Simulation summary

At the DFT (PBEsol) level, the lithium silver copper chloride Li2AgCu2Cl5 (C2/m) shows a mean distance from Ag to its 6 nearest neighbours of 2.738 Å and a mean distance from Li to its 6 nearest neighbours of 2.633 Å.